Computed values

r2SCAN meta-GGA run on dolomite-type CaSn(BO3)2 finished: energy of formation = -2.63 eV/atom
r²SCAN+U run on KTi2F7 [P2/m] finished: energy of formation = -3.60 eV/atom